First-principles data

1. GaLi (Fd-3m, cubic): LDA (remark: without LO-TO splitting) highest Γ-point phonon frequency 394 cm-1
2. ordered AlP0.25As0.75 (Pmm2, orthorhombic), +3% biaxial strain in the (001) plane, other dimensions held: PBEsol average nearest-neighbor distance 2.465 Å, shortest bond length from As to its first coordination sphere 2.499 Å, distance from arsenic to the furthest atom in its first coordination sphere 2.518 Å
3. Fe4NdP4 (I4/m, tetragonal): PBE heat of formation -0.65 eV/atom
4. ordered Sc0.75Ga0.25N (R-3m, rhombohedral): PBEsol heat of formation -1.60 eV/atom
5. In2Ga2P2SbAs (Pm), Pm order with 46% unlike pairs: PBEsol volume 25.4 Å³/atom
6. cubic WO3, +1% biaxial strain in the (001) plane, other dimensions held: AM05 lowest zone-center optical phonon frequency (negative if imaginary) -324.4 cm-1
7. In4CuPd (I422, tetragonal): MACE-MPA-0 (machine-learned potential) heat of formation -0.21 eV/atom
8. rocksalt SnTe (Fm-3m, cubic): r2SCAN longitudinal sound speed in the polycrystalline material 3.556 km s⁻¹, transverse sound velocity v_t of the polycrystalline aggregate 2.068 km s⁻¹, elastic Debye temperature θ_D 214.5 K; vs measured: longitudinal speed of sound = 3250 m/s (ultrasonic pulse echo), transverse speed of sound = 1838 m/s, Debye temperature = 170.5 K (NaCl structure, from elastic constants, from room-temperature elastic constants)